First-principles data

compound	space group	system	measured	functional	result
Ca-Sc-Pt compound CaScPt4	F-43m, No. 216	-	-	PBEsol	unit-cell parameter a 7.511 Å
B2 LuAu	-	-	a = 3.495 Å (CsCl type, 298 K)	PBE	unit-cell parameter a 3.538 Å
wolframite-type ScTaO4	-	-	-	r2SCAN	unit-cell parameter a 4.807 Å; unit-cell edge length b 5.690 Å; lattice constant c 5.111 Å; crystal density 6.891 g/cc; mean distance to the closest neighbouring atom 1.952 Å; conventional unit-cell parameter β 91.42 degrees
Cu2Sb	P4/nmm	Sn substituting for Sb, 12.5% Sn	-	r2SCAN	unit-cell parameter a 3.992 Å; lattice constant c 6.067 Å; average distance from the dopant site to its 9 nearest neighbors 2.755 Å; volume change per atom -0.316 %
ordered MoS0.5Se1.5	Imm2, No. 44	-	-	r2SCAN+D3(BJ)	unit-cell parameter a 3.268 Å; unit-cell edge length b 25.72 Å; lattice constant c 5.658 Å
Pt-Pd compound PtPd2	P-3m1, No. 164	Ni on the Pd site (next to 12 Pd), substituted fraction x = 1/16	-	PBE	unit-cell parameter a 2.776 Å; lattice constant c 13.70 Å; average distance from the dopant site to its 12 nearest neighbors 2.754 Å; volume change per atom -0.884 %
CaB3C3	R3m, No. 160	Ce on the Ca site, substituted fraction x = 1/4	-	PBEsol	unit-cell parameter a 7.241 Å; lattice constant c 4.559 Å; average distance from the dopant site to its 12 nearest neighbors 2.701 Å; volume change per atom -0.568 %
InAlO3 (indium aluminum oxide)	R3m, No. 160	-	-	r2SCAN	unit-cell parameter a 3.243 Å; lattice constant c 17.94 Å; crystal density 5.787 g/cc; mean distance to the closest neighbouring atom 1.936 Å; minimum interatomic distance 1.872 Å
W3MoS4Se4	Pmm2, No. 25	-	-	rev-vdW-DF2	unit-cell parameter a 3.234 Å; unit-cell edge length b 12.73 Å; lattice constant c 5.603 Å
Zn2PI	P3m1, No. 156	-	-	PBEsol	unit-cell parameter a 4.028 Å; lattice constant c 7.154 Å; crystal density 4.767 g/cc; mean distance to the closest neighbouring atom 2.397 Å; minimum interatomic distance 2.249 Å
Co-Cu-Al compound CoCuAl	F-43m, No. 216	-	-	PBE	unit-cell parameter a 5.554 Å; crystal density 5.793 g/cc; mean distance to the closest neighbouring atom 2.405 Å; minimum interatomic distance 2.405 Å
Hf4C3N	R-3m, No. 166	-	-	PBEsol	unit-cell parameter a 3.246 Å; lattice constant c 31.72 Å; crystal density 13.15 g/cc; mean distance to the closest neighbouring atom 2.270 Å; minimum interatomic distance 2.247 Å